First-principles data

Calculations on a freestanding (101)-oriented nonpolar Pbcn HfO2 thin film with a thickness of 8 cation layers (indexed on a 4.9 × 5.7 × 5.2 Å cell, bare) with r2SCAN+rVV10 (remark: not checked against measurements) yield an interlayer spacing between cation layers 1 and 2 (numbered from the surface, averaged over both faces) of 1.155 Å, an interlayer spacing between cation layers 2 and 3 (numbered from the surface, averaged over both faces) of 2.127 Å, an interlayer spacing between cation layers 3 and 4 (numbered from the surface, averaged over both faces) of 1.634 Å and an interlayer spacing between cation layers 4 and 5 (numbered from the surface, averaged over both faces) of 1.910 Å.
With r2SCAN+rVV10, we obtain for a vacuum-separated ZrO2 (-111) slab containing 5 cation layers and constructed from the monoclinic structure (space group P21/c) (1×2 cell, bare) (remark: not checked against measurements) an interlayer spacing between cation layers 1 and 2 (numbered from the surface, averaged over both faces) of 3.177 Å and an interlayer spacing between cation layers 2 and 3 (numbered from the surface, averaged over both faces) of 3.167 Å.
Calculations on a substrate-free Hf0.5Zr0.5O2 film 6 cation layers thick, cut parallel to the (100) plane of the antipolar Pbca crystal (indexed on a 10.0 × 5.2 × 5.1 Å cell, Hf and Zr in alternate planes, with 2 × (O replaced by 2 F) on each face per 27 Å² cell) with r2SCAN+rVV10 (remark: not checked against measurements) yield an interlayer spacing between cation layers 1 and 2 (numbered from the surface, averaged over both faces) of 2.547 Å, an interlayer spacing between cation layers 2 and 3 (numbered from the surface, averaged over both faces) of 2.672 Å and an interlayer spacing between cation layers 3 and 4 (numbered from the surface, averaged over both faces) of 2.351 Å.